Calculated properties

Q: What does r²SCAN give for ZnBaOPo (P6$_{3}$mc, no. 186) (remark: doubtful: two programs disagree under PBEsol)?
A: The static dielectric constant is 12.9.

Q: What does GGA-PBEsol give for TiAg$_{3}$KSe$_{4}$ (P$\bar{4}$3m, no. 215)?
A: The static dielectric constant is 6.9.

Task: estimate the GGA-PBEsol result for BaO2 (Immm).
Answer: static dielectric constant 12.5
Experimentally, BaO2 (I4/mmm) has a static permittivity of 10.7 (298 K, at 2 MHz).

Task: estimate the r²SCAN result for AlKSiO$_{4}$ (I$\bar{4}$, no. 82).
Answer: static dielectric constant 5.5